Calculated properties

[LDA (CP2K, on a learned potential's structure, mesh ang: 28, transmission mesh ang: 130)] O-doped Cu Σ5(210) GB (interstitial site 1): specific resistance = 1.162 fΩ m²
[r²SCAN (our DFT code, on a learned potential's structure, mesh ang: 28, transmission mesh ang: 130)] Cu Σ5(310) GB with S substituting for Cu at the expanded site: specific resistance = 0.899 fΩ m²
[r²SCAN (CP2K, on a learned potential's structure, mesh ang: 28, transmission mesh ang: 130)] Σ7(123) Mo GB whose interstitial site 1 is occupied by Cl: specific resistance = 1.192 fΩ m²
[r²SCAN (CP2K, on a learned potential's structure, mesh ang: 28, transmission mesh ang: 130)] Σ3 (110) twist grain boundary in Cu with substitutional C at the tight site: specific resistance = 0.51 fΩ m²
[r²SCAN (our DFT code, on a learned potential's structure, cutoff ev: 500, mesh ang: 28, transmission mesh ang: 130)] Ru (11-23) grain boundary with S at interstitial site 1 and O at interstitial site 2: specific resistance = 0.823 fΩ m²
[LDA (CP2K, on a learned potential's structure, mesh ang: 28, transmission mesh ang: 130)] a Σ3(111) grain boundary in Cu with its tight atom taken out, in a 4-fold cell: specific resistance = 0.176 fΩ m²
[r²SCAN (CP2K, on a learned potential's structure, mesh ang: 28, transmission mesh ang: 130)] (10-12) ruthenium grain boundary containing a substitutional oxygen impurity at its spacious site: specific resistance = 0.622 fΩ m²
[LDA (CP2K, unrelaxed, basis: double-ζ polarised, grid ry: 600, mesh ang: 24, reach ang: 12, transmission mesh ang: 130)] (10-11) GB in Ru: specific resistance = 0.285 fΩ m²
[r²SCAN (our DFT code, on a learned potential's structure)] Σ7(123) grain boundary in Mo with O at interstitial sites 1 and 3: specific resistance = 1.535 fΩ m²
[r²SCAN (our DFT code, on a learned potential's structure)] Σ5(310) Cu GB co-doped with C (interstitial position 1 and open substitutional position) and O (interstitial position 3): specific resistance = 3.496 fΩ m²